Computed values

LaPtBN (P4/nmm)
functional: PET-OMAD-S (machine-learned potential)
lowest optical phonon at the zone centre (negative if imaginary): 62.63 cm⁻¹

Pt3Ag7, slab model of the (110) surface, about 9 Å thick ({111} on the underlying cubic axes), with Cu for the outermost Ag
functional: HSE06 hybrid DFT
computed band gap: 0.00 eV

HfPtSi (Pnma), Fe substituting for Si, 1 in 8
functional: N12-SX
computed gap between filled and empty levels: 0.000 eV
largest spin moment on one atom: 2.166 μB

Nb2WGe2 (P4/mbm)
functional: rev-vdW-DF2
remark: doubtful: it includes the strain energy of another functional's geometry
formation energy: -0.10 eV/atom